DFT results

Formula	Symmetry	Functional	Result
Y2CoRu3	R-3m	r2SCAN	energy gain ΔE of the spin-spiral (SS) state vs. the lowest collinear state 0.0 meV per magnetic atom; spin-spiral rotation angle per unit length 0 ° per nm; canting angle from collinear alignment of the spin spiral's closest spins that rotate relative to each other 0.00 deg; fraction of the spin-twist energy cost canceled by competing exchange interactions 10 %
Cu4MnFe3In8O20	Pmm2	r2SCAN+U	energy gain ΔE of the spin-spiral (SS) state vs. the lowest collinear state 4.6 meV per magnetic atom; canting angle from collinear alignment of the spin spiral's closest spins that rotate relative to each other 75 deg
TlFeO3	R3m	r2SCAN	energy gain ΔE of the spin-spiral (SS) state vs. the lowest collinear state 5.5 meV per magnetic atom; spin-spiral rotation angle per unit length 345 ° per nm; spin-spiral period 10 Å; canting angle from collinear alignment of the spin spiral's closest spins that rotate relative to each other 63 deg
Mg5VO6	P4/mmm	r2SCAN+U	energy gain ΔE of the spin-spiral (SS) state vs. the lowest collinear state 0.0 meV per magnetic atom; canting angle from collinear alignment of the spin spiral's closest spins that rotate relative to each other 0.00 deg; spin-spiral rotation angle per unit length 0 ° per nm
Th2MnFeCo2Si4	P-4m2	r2SCAN	energy gain ΔE of the spin-spiral (SS) state vs. the lowest collinear state 0.0 meV per magnetic atom; spin-spiral rotation angle per unit length 0 ° per nm; canting angle from collinear alignment of the spin spiral's closest spins that rotate relative to each other 0.00 deg
Mg3V2O5	C2/m	r2SCAN+U	energy gain ΔE of the spin-spiral (SS) state vs. the lowest collinear state 4.8 meV per magnetic atom; spin-spiral rotation angle per unit length 512 ° per nm; spin-spiral period 7 Å; canting angle from collinear alignment of the spin spiral's closest spins that rotate relative to each other 76 deg
Ti3MoFe8	R3m	r2SCAN	energy gain ΔE of the spin-spiral (SS) state vs. the lowest collinear state 0.0 meV per magnetic atom; spin-spiral rotation angle per unit length 0 ° per nm; canting angle from collinear alignment of the spin spiral's closest spins that rotate relative to each other 0.00 deg
RbCuPdF5	Imma	r2SCAN+U	energy gain ΔE of the spin-spiral (SS) state vs. the lowest collinear state 0.0 meV per magnetic atom; canting angle from collinear alignment of the spin spiral's closest spins that rotate relative to each other 0.00 deg; spin-spiral rotation angle per unit length 0 ° per nm
Mg2MnVO4	R-3m	r2SCAN+U	energy gain ΔE of the spin-spiral (SS) state vs. the lowest collinear state 11.0 meV per magnetic atom; spin-spiral rotation angle per unit length 397 ° per nm; spin-spiral period 9 Å; canting angle from collinear alignment of the spin spiral's closest spins that rotate relative to each other 60 deg
Re3FeIr2	P-6m2	r2SCAN	energy gain ΔE of the spin-spiral (SS) state vs. the lowest collinear state 0.0 meV per magnetic atom; spin-spiral rotation angle per unit length 0 ° per nm; canting angle from collinear alignment of the spin spiral's closest spins that rotate relative to each other 0.00 deg
Li2V2P6O18·14H2O	P1	r2SCAN+U	energy gain ΔE of the spin-spiral (SS) state vs. the lowest collinear state 0.0 meV per magnetic atom; canting angle from collinear alignment of the spin spiral's closest spins that rotate relative to each other 0.00 deg; spin-spiral rotation angle per unit length 0 ° per nm
MnFe2Al2	I4mm	r2SCAN	energy gain ΔE of the spin-spiral (SS) state vs. the lowest collinear state 0.0 meV per magnetic atom; spin-spiral rotation angle per unit length 0 ° per nm; canting angle from collinear alignment of the spin spiral's closest spins that rotate relative to each other 0.00 deg; fraction of the spin-twist energy cost canceled by competing exchange interactions 45 %
Mn3MoO6	R-3	r2SCAN+U	energy gain ΔE of the spin-spiral (SS) state vs. the lowest collinear state 0.0 meV per magnetic atom; spin-spiral rotation angle per unit length 0 ° per nm; canting angle from collinear alignment of the spin spiral's closest spins that rotate relative to each other 0.00 deg
Mn3FeIr2	Amm2	r2SCAN	energy gain ΔE of the spin-spiral (SS) state vs. the lowest collinear state 0.0 meV per magnetic atom; spin-spiral rotation angle per unit length 0 ° per nm; canting angle from collinear alignment of the spin spiral's closest spins that rotate relative to each other 0.00 deg
Na3Li3Cu5F21	P321	r2SCAN+U	energy gain ΔE of the spin-spiral (SS) state vs. the lowest collinear state 1.9 meV per magnetic atom; spin-spiral rotation angle per unit length 335 ° per nm; spin-spiral period 11 Å; canting angle from collinear alignment of the spin spiral's closest spins that rotate relative to each other 56 deg
Na2FeAlMo2O10	P-6m2	r2SCAN+U	energy gain ΔE of the spin-spiral (SS) state vs. the lowest collinear state 15.7 meV per magnetic atom; spin-spiral rotation angle per unit length 366 ° per nm; spin-spiral period 10 Å; canting angle from collinear alignment of the spin spiral's closest spins that rotate relative to each other 60 deg